PET-OMAD-S (machine-learned potential) run on CuGa2Ta in P4/mmm finished: atomic volume = 14 Å³/atom